First-principles data

Crystal & System & Functional & Remark & Result \\
\hline
freestanding (100)-oriented monoclinic HfO₂ (P21/c) thin film with a thickness of 6 cation layers & surface peroxide formed by adding 2 O to each face of the 27 Å² cell & r²SCAN+rVV10 & not checked against measurements & mean interplanar spacing of cation planes 1 and 2 over both film surfaces, indexed from each surface inwards 2.294 Å; mean interplanar spacing of cation planes 2 and 3 over both film surfaces, indexed from each surface inwards 2.784 Å; mean interplanar spacing of cation planes 3 and 4 over both film surfaces, indexed from each surface inwards 2.244 Å \\
substrate-free ZrO₂ film 8 cation layers thick, cut parallel to the (111) plane of the non-polar Pbcn crystal & clean slab, indexed to a 5.0 × 5.6 × 5.2 Å bulk cell & r²SCAN+rVV10 & not checked against measurements; the Pbcn crystal isn't quite a minimum; it may have no barrier to the lower form; only metastable & mean interplanar spacing of cation planes 1 and 2 over both film surfaces, indexed from each surface inwards 3.047 Å; mean interplanar spacing of cation planes 2 and 3 over both film surfaces, indexed from each surface inwards 3.050 Å; mean interplanar spacing of cation planes 3 and 4 over both film surfaces, indexed from each surface inwards 3.042 Å; mean interplanar spacing of cation planes 4 and 5 over both film surfaces, indexed from each surface inwards 3.042 Å \\